First-principles data

PBEsol on r2SCAN geometries run on zirconium in P6₃/mmc, hexagonal, Au impurity (remark: the same calculation in r2SCAN missed its lab check on differences between solutes) finished: equilibrium vacancy-mechanism diffusion activation energy Q, measured from its lowest-energy site = 3.00 eV
rev-vdW-DF2 run on unpassivated (10-10) face of wurtzite ZnO, ordered monolayer of the carboxylic acid C12H24O2 (R-COOH → RCOO* + H*, R = undecyl, H* on a surface anion), 3.98 molecules per nm², 2 per cell (remark: this kind of calculation missed its lab check; such tilts were far too large) finished: average chain tilt angle with respect to the surface normal = 46.5 °
r2SCAN+rVV10 run on ZrCp(NMe2)3 adsorbed on hydroxylated monoclinic ZrO2(-111), with 4.5 bridging OH per nm², coverage 0.75 per nm², intact (remark: partly dissociated, with a bond stretched by over 18%; a bond of the surface opens) finished: adsorbate net charge from Bader analysis = 0.05 e, change in vacuum level on adsorption = 0.15 eV
DFT-PBEsol run on Sb_6 adsorbed on TMS-functionalized α-cristobalite SiO₂(101) (2.4 O-TMS and 2.4 OH groups per nm²), lowest form found, unreacted with the surface (remark: the same calculation in r2SCAN+rVV10 missed its lab check; an atom lies within the surface; may include a change of the surface itself; includes the cost of raising sunken adatoms to the surface) finished: cluster binding energy per atom vs. separated adatoms on the surface (positive = bound) = 2.58 eV, single-atom removal energy, referenced to an isolated adatom on the surface = 3.15 eV
binary-encounter-Bethe (BEB) theory on G0W0 levels//ωB97X-D3(BJ) run on gaseous CH2ClBr, name: bromochloromethane (remark: this method missed its lab check) finished: maximum total EI cross section = 10.4 Å²
r2SCAN+rVV10 run on rock salt Zn0.67Mg0.33O with S on 4.17% of the anion sites, stress-free, one quasi-random Zn32Mg16O46S2 cell finished: mean atomic charge of Zn from Bader analysis = 1.30 e, mean atomic charge of Mg from Bader analysis = 1.75 e, mean atomic charge of O from Bader analysis = -1.47 e, mean atomic charge of S from Bader analysis = -1.04 e
LAK on r2SCAN geometries run on InSb (F-43m) with Si on 3.12% of the Sb sites (4.5×10²⁰ cm⁻³), periodic array of neutral dopants, at the undoped r2SCAN+rVV10 lattice, no spin-orbit coupling (remark: not checked against measurements) finished: impurity scattering potential for holes (rms matrix element times cell volume) at q = 0.48 Å⁻¹ and 0.25 eV from the valence band edge = 29 eV Å³
DFT-r2SCAN run on niobium(III) nitride in Fm-3m, cubic, in uniaxial strain normal to (110), lateral lattice held (remark: in r2SCAN the structure is unstable, or nearly so, even before it's strained) finished: length of the most stretched Nb–N bond at 15% tensile strain = 2.377 Å, length of the most stretched Nb–N bond at 18% tensile strain = 2.412 Å, length of the most stretched Nb–N bond at 21% tensile strain = 2.448 Å, length of the most stretched Nb–N bond at 24% tensile strain = 2.484 Å, length of the most stretched Nb–N bond at 27% tensile strain = 2.521 Å, length of the most stretched Nb–N bond at 30% tensile strain = 2.558 Å